At the r2SCAN+rVV10 shifted to the HSE06 gap level, LiCa2CeTe4 [No. 10] shows a calculated absorption threshold measured from the band-gap energy of 1.02 eV, a direct absorption edge (α = 10 μm⁻¹) of 3.17 eV, an α_direct at λ = 589 nm of 0.20 per μm and a η_max of an ideal 0.5 μm thick solar cell (direct transitions only) of 9.1 %.

At the r2SCAN+rVV10 level, Sr2SnBi4 [No. 139] shows an imaginary dielectric function ε_2 (interband only) at 3 eV of 3.7 and an imaginary dielectric function ε_2 (interband only) at 5 eV of 5.2.